Computed values

NaBrF2 (I-4m2)
functional: PBE
ΔHf: -1.66 eV per atom

hematite (ferric oxide)
functional: r2SCAN+U
ΔHf: -1.70 eV per atom
expt.: formation enthalpy = -824.2 kJ/mol (α, 298 K)

Rb3CuC4 (I-4m2)
functional: r2SCAN
ΔHf: 0.22 eV per atom

Rb4OBr2 (I4/mmm)
functional: r2SCAN
ΔHf: -1.60 eV per atom

Bi2NbO5Cl (Cm)
functional: HSE06+D3
ΔHf: -1.81 eV per atom

LuMnB2 (Pnma)
functional: r2SCAN
ΔHf: -0.54 eV per atom

potassium tetrachlorochromate(II) (K2CrCl4) (Cmce)
functional: r2SCAN+U
ΔHf: -1.87 eV per atom
expt.: K2CrCl4 (phase not stated): formation enthalpy = -303.6 kcal/mol, or -1.881 eV/atom

CoThS3 (Cmcm)
functional: r2SCAN
ΔHf: -1.50 eV per atom

KMgInSb2 (Pnma)
functional: r2SCAN+rVV10
ΔHf: -0.50 eV per atom

Na6(SO4)2ClF (Fm-3m)
functional: HSE06
ΔHf: -2.00 eV per atom

LaCoO2 (R-3m)
functional: r2SCANh
ΔHf: -2.56 eV per atom

WTeS (P63mc)
functional: r2SCAN+D4
ΔHf: -0.44 eV per atom